DFT results

We ran AM05 on the Cu2PtCo (100) surface (I4/mmm, tetragonal) (film thickness 5.5 Å) (remark: doubtful: it includes the strain energy of another functional's geometry) and found that its E_surf is 2.36 J m⁻². We ran DFT-r2SCAN on the Y2La2Ge2O (100) surface (I4/mmm, tetragonal) (film thickness 9.1 Å) and found that its E_surf is 1.04 J m⁻².